Computed values

When an In atom (with a share of the trapped electrons; neighbours O at 2.20 and 2.35 Å; nearest metal Zn at 3.32 Å; 3.19 Å from the defect) at interstitial H (charge -1; as a hydroxyl; nearest metals Ga at 2.5 Å, Zn at 2.5 Å, Ga at 2.9 Å, Zn at 2.9 Å and Zn at 3.2 Å) in a-InGaZnO4 at a low density of 4.75 g/cm³ is calculated with LAK ΔSCF on r²SCAN geometries (remark: not checked against measurements; a learned potential made the glass; metals trap two of the electrons, and in HSE06 such forms are almost never as stable as charge +1; includes a lasting rearrangement of the glass; without the cell's charged background, about 0.2 eV higher per unit of positive charge), the In 3d binding energy relative to the average for indium in the defect-free film is -0.21 eV.